Within r2SCAN, K₂BaF₄ (I4₁/amd, tetragonal) is found to have a formation energy of -3.42 eV per atom. Experiment gives CoAl2O4 (Fd-3m) a formation enthalpy of -1947 kJ/mol (298 K). Within HSE06, CoAl₂O₄ spinel is found to have a formation energy of -2.74 eV per atom. Sr₃Cr₂O₇ (I4/mmm, tetragonal) was studied in r2SCAN+U, where its formation energy equals -2.74 eV per atom. Within r2SCAN+U, Ba₂CeMnO₅ (Cmc2₁, orthorhombic) is found to have a formation energy of -2.97 eV per atom. Mn₂Sb₂O₇ (C2/m, monoclinic) was studied in r2SCAN+U, where its formation energy equals -1.70 eV per atom. Nd₁₁Cu₄In₉ (Cmmm, orthorhombic) was studied in r2SCAN, where its formation energy equals -0.53 eV per atom. BaLa₂MnS₅ (I4/mcm, tetragonal) was studied in r2SCAN, where its formation energy equals -2.22 eV per atom. Ga₂SnTe (I4̄2d, tetragonal) was studied in r2SCAN+rVV10, where its formation energy equals -0.17 eV per atom. Within r2SCAN, Li₂ZrS₃ (C2/m, monoclinic) is found to have a formation energy of -1.73 eV per atom. Within vdW-DF-cx, Tl2Ag2GeTe4 (Fmm2) is found to have a formation energy of -0.12 eV per atom. Within r2SCAN, Y3Cu2 (P4/mbm) is found to have a formation energy of -0.12 eV per atom. Fe₅Al₃ (P4/mbm, tetragonal) was studied in r2SCAN, where its formation energy equals -0.08 eV per atom.